adsorbate-free Co(0001), surface Co atom (bonded to 9 Co, and to Al of the adsorbate; 0.2 Å above the adsorbate-free surface's top heavy atom; one of 2 alike) beside the adsorbed product of the step AlHMe2 → AlMe2* + H*, at a coverage of 1.19/nm²; r²SCAN ΔSCF on r²SCAN+rVV10 geometries (remark: its lab check passed, but had no case like this; its calibration, in a metal, may not carry over; the product may have lower forms; about the mean of a spin-split line); core-level Co 2p3/2 binding energy (from the Fermi level, calibrated to one measured line) 778.35 eV